Computed values

Crystal & System & Method & Remark & Result \\
\hline
wurtzite AlN with Si on 2.08% of the cation sites and C on 2.08% of the anion sites & stress-free, one quasi-random Al47SiCN47 cell, uniform polarization reversal through the layered hexagonal structure & DFT-r2SCAN & not checked against measurements & transition-state energy for polarization switching, relative to the initial polar state 244.7 meV per formula unit; end-point energy difference of the switching path (final minus initial) at fixed dopant arrangement 0.0 meV per formula unit; half the switched polarization along c 135.6 μC/cm² \\
polar orthorhombic (Pca21) Hf0.5Zr0.5O2 with Ca on 6.25% of the cation sites and compensating vacancies on 3.12% of the O sites & (111) film at +2% biaxial strain, one quasi-random Hf15Zr15Ca2O62 cell, uniform polarization reversal with oxygen crossing the cation planes, through Pbcm & HSE06 on r2SCAN+rVV10 geometries & not checked against measurements & transition-state energy for polarization switching, relative to the initial polar state 170.5 meV per formula unit \\
wurtzite GaN with 8.33% Ca and 8.33% Sn on the cation sublattice & fully relaxed, one Ga$_{40}$Ca$_4$Sn$_4$N$_{48}$ SQS, lowest unconstrained polarization switching pathway found for 48 f.u. & DFT (LDA) & not checked against measurements & transition-state energy for polarization switching, relative to the initial polar state 97.8 meV per formula unit \\
Pca2₁ Hf$_{0.5}$Zr$_{0.5}$O$_2$ with Al on 6.25% and W on 3.12% of the cation sites & 0 GPa, one Zr$_{15}$Hf$_{14}$Al$_2$WO$_{64}$ quasirandom supercell, spatially uniform +P to −P switching, cross-plane oxygen motion through Pbcm & DFT-PBEsol & not checked against measurements & transition-state energy for polarization switching, relative to the initial polar state 151.6 meV per formula unit; end-point energy difference of the switching path (final minus initial) at fixed dopant arrangement 9.3 meV per formula unit; half the switched polarization along c 76.7 μC/cm² \\